Within r²SCAN, Ca2Pd9As3 (C2/c, #15) is found to have a formation energy from the elements of -0.63 eV per atom. Y2AgGa3 (Cm, #8) was studied in r²SCAN, where its formation energy from the elements equals -0.64 eV per atom. Within r²SCAN+U, Mn6(PO4)4·H2O (Cc) is found to have a formation energy from the elements of -2.30 eV per atom. Within r²SCAN, V4Mo2C3As3 (C2/c, #15) is found to have a formation energy from the elements of -0.45 eV per atom. Hg3SnTe2F6 (P-3m1) was studied in r²SCAN+rVV10, where its formation energy from the elements equals -1.68 eV per atom. Within r²SCAN+U, CsFeInF6 (C2, #5) is found to have a formation energy from the elements of -2.79 eV per atom. Sc4Pd2AuGa (R-3m, #166) was studied in r²SCAN, where its formation energy from the elements equals -0.83 eV per atom. Within r²SCAN, NaEu2AlP3 (C2/m, #12) is found to have a formation energy from the elements of -1.10 eV per atom.